At the HSE06 ΔSCF on r²SCAN+rVV10 geometries level, a C atom (in C4H10AlO3; bonded to 2 H, C and Al) of the adsorbed product of the step O-AlEt2* + O3 → O-AlEt(OOOEt)* (earlier: AlEt3 monomer binds at O-H and loses Et as C2H6) on α-cristobalite SiO2(101) surface with 4.9 single silanol groups per nm² (0.61 nm⁻² coverage) (remark: not checked against measurements; the product may have lower forms) shows a C 1s CLS (ref. C bonded to 2 H, C and Al in AlEt3 gas) of -0.39 eV. At the r²SCAN ΔSCF on r²SCAN+rVV10 geometries level, a C atom (bonded to 2 H, C and Si) of intact adsorbed (3-aminopropyl)triethoxysilane on ruthenium (0001) bearing a complete H adlayer in the fcc positions (0.63 nm⁻² coverage) (remark: not checked against measurements; at best metastable, as a reacted form is lower; the hole is probably overscreened in this small cell) shows a core-level C 1s binding-energy shift (relative to C bonded to 2 H, C and Si in gaseous APTES, after adding the adsorbate-free surface's work function) of 0.10 eV and a final-state (screening) part of the C 1s shift (relative to C bonded to 2 H, C and Si in gaseous APTES, after adding the adsorbate-free surface's work function) of -1.19 eV. According to PBEsol ΔSCF on r²SCAN+rVV10 geometries, a C atom (bonded to 3 H and C; one of 2 alike) of intact adsorbed HNEt2 on clean (0001)-oriented α-Al2O3 surface (0.73 nm⁻² coverage) (remark: not checked against measurements) has a core-level C 1s binding-energy shift (relative to C bonded to 3 H and C in gaseous HNEt2) of -0.37 eV. At the HSE06 ΔSCF on r²SCAN+rVV10 geometries level, a C atom (bonded to 3 H and C; one of 2 alike) of intact adsorbed Ru(EtCp)2 on clean monoclinic HfO2(-111) slab (0.76 nm⁻² coverage) (remark: not checked against measurements) shows a core-level C 1s binding-energy shift (relative to C bonded to 3 H and C in gaseous Ru(EtCp)2) of 0.05 eV. At the HSE06 ΔSCF on r²SCAN+rVV10 geometries level, a C atom (in C12H30HfN3; bonded to 2 H, N and C; one of 6 alike) of the adsorbed product of the step N-H* + Hf(NEt2)4 → N-Hf(NEt2)3* + HNEt2 on β-Si3N4 (0001) with surface densities of 6.0 nm⁻² for NH2 and 6.0 nm⁻² for NH (0.67 nm⁻² coverage) (remark: not checked against measurements; the product may have lower forms) shows a core-level C 1s binding-energy shift (relative to C bonded to 2 H, N and C in gaseous Hf(NEt2)4, a mean over 8 such atoms) of -1.29 eV.